vdW-DF-cx predicts that Ni5Sc (space group P6/mmm) (remark: doubtful: it includes the strain energy of another functional's geometry) has a ΔE_f of -0.26 eV atom⁻¹.
DFT (PBEsol) predicts that Ga2Zn6Mg (space group Immm) has a ΔE_f of 0.03 eV atom⁻¹.
hybrid DFT (HSE06) gives Ni5Ba6O15 (space group R32) (remark: doubtful: it includes the strain energy of another functional's geometry) a ΔE_f of -1.86 eV atom⁻¹.
DFT (r2SCAN) gives TiW2SiC4 (space group P3m1) a ΔE_f of 0.12 eV atom⁻¹.